## Al2ZnGeN4 (space group No. 121)
DFT-HSE06 results
calculated Eg: 4.28 eV

## FeCuO3 (space group No. 12)
r2SCAN+U results
volume per atom: 10.3 Å^3/atom

## Tb4Se5 (space group I4/m)
r2SCAN with the coupling to phonons results
γ (r2SCAN): 9.70 mJ/(mol K²)

## Ga2Mg5 (space group No. 72)
DFT-r2SCAN results
electron-phonon resistivity at room temperature along the direction of highest conductivity: 15.59 micro-ohm cm

## Ga5In3O12 (space group No. 230)
G0W0 with spin-orbit coupling results
calculated Eg: 3.83 eV

## Ga2Ta5C3 (space group No. 166)
DFT-r2SCAN results
ΔEf: -0.61 eV atom⁻¹

## BaSi6ON8 (space group Imm2), gap: HSE06, wavelength: 589, thickness: 500
an independent-particle absorption spectrum (r2SCAN, shifted to HSE06's gap) results
calculated absorption onset relative to the band gap: 0.29 eV
index of refraction at 589 nm: 1.98
Δn at 589 nm: 0.011

## AlCuGeSe4 (space group No. 82)
r2SCANh results
volume per atom: 23.3 Å^3/atom